{"formula": "Al on the Ni site at the (110) twin boundary in MnP-type NiSi", "case": "1.47 solute atoms per nm²", "xc": "RPBE", "remark": "not checked against measurements", "segregation energy from the same sort of site in bulk NiSi (negative if bound) (most stable site) [eV]": -0.58}